Calculations on Rh(acac)(cod) adsorbed on Rh(111) precovered with 4.5 C2H5 per nm² (1.57 nm² cell, acac: acetylacetonate, cod: 1,5-cyclooctadiene) with r2SCAN+rVV10//rev-vdW-DF2 (remark: the same calculation in rev-vdW-DF2 missed its lab check on clean surfaces; the slab's lower magnetic state isn't used; it binds differently on the clean surface) yield a change in adsorption energy from the clean surface (positive if weaker) of 2.35 eV. Calculations on a free-standing (001) film of 6 cation layers cut from α-PbO2-type (Pbcn) GeO2 (indexed on a 4.3 × 5.3 × 4.8 Å cell, 2×1 cell, with 2 H2O taken up on each face per 46 Å² cell) with r2SCAN+rVV10 (remark: this method missed its lab check) yield a surface energy (mean of both faces, relative to the crystal and free H2O at 0 K) of 0.60 J/m2 and an energy change from the bare film (per H2O taken up, negative if favorable) of -1.602 eV.